PBEsol run on Sn12GaGe17C6 (Cm, No. 8) finished: density of states N(E) averaged over approximately E_F ± 0.4 eV = 0.107 states/eV per atom
r2SCAN+D3(BJ) run on ordered Hf0.75Zr0.25Se1.75Te0.25 (P3m1, No. 156) finished: density of states N(E) averaged over approximately E_F ± 0.4 eV = 0.156 states/eV per atom
r2SCAN run on Y8Ge5S (I-4, No. 82) finished: density of states N(E) averaged over approximately E_F ± 0.4 eV = 0.662 states/eV per atom
LDA run on SrCu3Si2 (P63/mmc, No. 194) finished: density of states N(E) averaged over approximately E_F ± 0.4 eV = 0.377 states/eV per atom
r2SCAN run on HfNb2IrO8 (Cmmm, No. 65), Hf_Nb^{0}, 24 atoms per supercell finished: density of states N(E) averaged over approximately E_F ± 0.4 eV = 0.084 states/eV per atom
HSE06 run on Hf4MoPd (P4/mmm, No. 123) finished: density of states N(E) averaged over approximately E_F ± 0.4 eV = 0.968 states/eV per atom
r2SCAN run on Hf2Ta2V3C7 (R3m, No. 160), N_C (site 5 of 7), 14.3% N doping finished: density of states N(E) averaged over approximately E_F ± 0.4 eV = 0.363 states/eV per atom
PBEsol run on Mg6Ag5Sn (Immm, No. 71), Sb_Sn, 1 out of 4 finished: density of states N(E) averaged over approximately E_F ± 0.4 eV = 0.277 states/eV per atom
HISS run on Li3Tl (Fm-3m, No. 225) finished: density of states N(E) averaged over approximately E_F ± 0.4 eV = 0.342 states/eV per atom
HSE06 run on ordered BaGa1.5Al0.5 (Fmmm, No. 69), La_Ba (next to 4 Al and 8 Ga), 1 out of 8 finished: density of states N(E) averaged over approximately E_F ± 0.4 eV = 0.481 states/eV per atom
GFN1-xTB (tight binding) run on Nb5S4 (I4/m, No. 87), P_S, 1 out of 12 finished: density of states N(E) averaged over approximately E_F ± 0.4 eV = 1.312 states/eV per atom
HSE06 run on Zr5Ge3O (P-31m, No. 162), Pb_Zr (8-fold site), 1 out of 30 finished: density of states N(E) averaged over approximately E_F ± 0.4 eV = 0.378 states/eV per atom
HSE06 run on Ba6RhPd2Au (R3, No. 146) (remark: doubtful: the cells may differ in a second way, such as a distortion that only some of them made, so their differences needn't come from the stated change) finished: density of states N(E) averaged over approximately E_F ± 0.4 eV = 0.522 states/eV per atom
HSE06 run on Sc3Zr3MnSb2 (P-62m, No. 189) finished: density of states N(E) averaged over approximately E_F ± 0.4 eV = 0.605 states/eV per atom, spin polarization P close to the Fermi level = 48.98 %, largest atomic spin magnetic moment = 3.685 Bohr magnetons
PBEsol run on La6IrP2Se3 (P-1, No. 2), Cl_Se (site 2 of 2), 1 out of 9 finished: density of states N(E) averaged over approximately E_F ± 0.4 eV = 0.536 states/eV per atom
HSE12 run on MoRh2 (Cmcm, No. 63), V_Rh^{0} (next to 6 Mo and 6 Rh), 36 atoms per supercell finished: density of states N(E) averaged over approximately E_F ± 0.4 eV = 0.511 states/eV per atom